Computed values

Q: What does r2SCAN+rVV10//rev-vdW-DF2 give for the reaction Ru(cymene)(chd)* → Ru(cyclo[C(CH(CH3)2)CHCHC(CH2)CHCH])(chd)* + H* on Ru(0001) precovered with 5.7 NH per nm² (1.59 nm² cell, chd: 1,3-cyclohexadiene, cymene: p-cymene) (remark: the same calculation in rev-vdW-DF2 missed its lab check on clean surfaces' barriers; it binds differently on the clean surface)?
A: The difference in gas-referenced transition-state energy between the covered and clean surfaces (covered − clean) is 1.11 eV.

Q: What does rev-vdW-DF2 give for the bond-breaking step MoOCl* → MoCl* + O* on oxygen-precovered molybdenum (110), 10.7 O nm⁻² (slab cell with a surface area of 1.12 nm²) (remark: this method missed its lab check on clean surfaces' barriers; the layer has a lower arrangement that the search missed; the barrier may be too high, as the path starts above the reactants' lowest state; the saddle has no imaginary mode on a rigid slab; the layer rearranges into a higher form than its reference, and a lower one may exist)?
A: The difference in gas-referenced transition-state energy between the covered and clean surfaces (covered − clean) is 2.17 eV.